Simulation summary

compound & symmetry & theory & states at the Fermi level [per eV per atom] \\
\hline
SrPdGa & Pbcm & r2SCAN & 0.37 \\
HfRhIrIn & F-43m & r2SCAN & 0.71 \\
Hg2Tl7 & P-3m1 & r2SCAN & 0.39 \\
TiV₂Sn & P4₂/mmc & r2SCAN & 0.66 \\
Pd₅PtGa₂ & Pbam & r2SCAN & 0.85 \\
VMoPt2 & Cmmm & r2SCAN & 0.77 \\
Pd4GeAs & Pnma & r2SCAN & 0.33 \\
LaV2Al20 & Fd-3m & r2SCAN & 0.35 \\